HSE06 + SOC predicts that free carriers (electrons) in Ba₃Hf₂O₅S₂ (space group I4/mmm, tetragonal) has a thermopower at 600 K for a doping level of 1e+18 cm⁻³ of -624 μV/K, a thermopower at 600 K for a doping level of 1e+19 cm⁻³ of -426 μV/K, a thermopower at 600 K for a doping level of 1e+20 cm⁻³ of -233 μV/K and a thermopower at 600 K for a doping level of 1e+21 cm⁻³ of -86 μV/K.

r2SCAN meta-GGA gives zinc aluminum selenide (space group Fd3̄m, cubic) a root-mean-square displacement of Zn along one axis at 0 K of 0.047 Å, a root-mean-square displacement of Al along one axis at 0 K of 0.054 Å and a root-mean-square displacement of Se along one axis at 0 K of 0.040 Å.

r2SCAN meta-GGA predicts that strontium hafnate (space group R3̄, rhombohedral) (at 600 K) has a third-order force as a percentage of the second-order force for classical thermal displacements of 20, a 4ph percentage of the scattering rate of heat-carrying modes of 8 and a Wigner coherence term as a percentage of total κL of 11.

HSE06 + SOC gives free carriers (electrons) in CaSc₂TiO₆ (space group R3, rhombohedral) (remark: The electrons are so heavy that they may hop rather than move in bands, which the calculation assumes) a thermopower at 900 K for a doping level of 1e+18 cm⁻³ of -908 μV/K, a thermopower at 900 K for a doping level of 1e+19 cm⁻³ of -710 μV/K, a thermopower at 900 K for a doping level of 1e+20 cm⁻³ of -511 μV/K and a thermopower at 900 K for a doping level of 1e+21 cm⁻³ of -311 μV/K.